With harmonic transition-state theory on optB88-vdW//rev-vdW-DF2, we obtain for the reaction MoO2Br2* → MoOBr2* + O* on Mo(321) precovered with 6.3 Br per nm² (1.11 nm² cell) (remark: the same calculation in rev-vdW-DF2 missed its lab check on clean surfaces' barriers; the layer rearranges into a higher form than its reference, and a lower one may exist; may be too fast, as any rise to the separated fragments isn't counted) a log10 of the rate constant of the forward reaction in s⁻¹ at 200 °C of 6.8, a log10 of the rate constant of the forward reaction in s⁻¹ at 300 °C of 7.8, a log10 of the rate constant of the forward reaction in s⁻¹ at 400 °C of 8.4 and a log10 of the reactive sticking probability at 300 °C, assuming no blocking by the layer of 0.0.
Calculations on the reaction CHC* → CH* + C* on Ir(111) precovered with 5.8 N per nm² (1.03 nm² cell) with harmonic transition-state theory on RPBE//rev-vdW-DF2 (remark: the layer rearranges into a higher form than its reference, and a lower one may exist) yield a log10 of the rate constant of the forward reaction in s⁻¹ at 200 °C of -1.5, a log10 of the rate constant of the forward reaction in s⁻¹ at 300 °C of 1.0 and a log10 of the rate constant of the forward reaction in s⁻¹ at 400 °C of 2.7.
Calculations on the reaction RuCl4* → RuCl3* + Cl* on Ru(0001) precovered with 7.9 CO per nm² (1.02 nm² cell) with harmonic transition-state theory on optB88-vdW//rev-vdW-DF2 (remark: the same calculation in rev-vdW-DF2 missed its lab check on clean surfaces' barriers; may be too fast, as any rise to the separated fragments isn't counted) yield a log10 of the rate constant of the forward reaction in s⁻¹ at 200 °C of 10.4, a log10 of the rate constant of the forward reaction in s⁻¹ at 300 °C of 10.9, a log10 of the rate constant of the forward reaction in s⁻¹ at 400 °C of 11.2 and a log10 of the reactive sticking probability at 300 °C, assuming no blocking by the layer of 0.0.
With harmonic transition-state theory on r2SCAN+rVV10//rev-vdW-DF2, we obtain for the reaction Rh(EtCp)(chd)* → Rh(cyclo[C(CHCH3)CHCHCHCH])(chd)* + H* on Rh(211) precovered with 7.9 O per nm² (1.78 nm² cell, chd: 1,3-cyclohexadiene) (remark: the same calculation in rev-vdW-DF2 missed its lab check on clean surfaces' barriers; the layer rearranges into a higher form than its reference, and a lower one may exist; an adsorbate's ring lies on the surface, and has nearly left its metal; the slab's lower magnetic state isn't used; may be too fast, as any rise to the separated fragments isn't counted) a log10 of the rate constant of the forward reaction in s⁻¹ at 200 °C of 5.2, a log10 of the rate constant of the forward reaction in s⁻¹ at 300 °C of 6.6 and a log10 of the rate constant of the forward reaction in s⁻¹ at 400 °C of 7.5.